Simulation summary

amorphous SiO2 functionalized with Si-CH3 at 4.1 groups per nm², etch step (*O)2Si(CH3)2 + HCl(g) → (*O)SiCl(CH3)2 + *OH (HCl breaking the Si-O back bond), at the silicon atom that originally has 1.64 and 1.65 Å Si-O bonds and 1.84 and 1.85 Å Si-C bonds, losing the 1.65 Å bond, 1.45 nm² per cell | transition-state theory on r2SCAN+rVV10 (remark: this method missed its lab check on barriers; may include the release of crowding strain; one patch of a glass that a learned potential made; one site of one small amorphous model) | log₁₀ of the barrier-crossing rate (s⁻¹ per free site) from the gas phase at 25 °C and 1 Torr: -17.3 | log₁₀ of the barrier-crossing rate (s⁻¹ per free site) from the gas phase at 250 °C and 1 Torr: -8.9 | log₁₀ of the barrier-crossing rate (s⁻¹ per free site) from the gas phase at 600 °C and 1 Torr: -4.3 | log10(k/s⁻¹) for barrier crossing from the adsorbed state at 25 °C: -12.9 | log10(k/s⁻¹) for barrier crossing from the adsorbed state at 250 °C: -2.5 | log10(k/s⁻¹) for barrier crossing from the adsorbed state at 600 °C: 3.0